We ran HISS on cobalt phosphoselenide in Pmn2₁ (remark: doubtful) and found that its computed minimum direct band gap is 2.208 eV.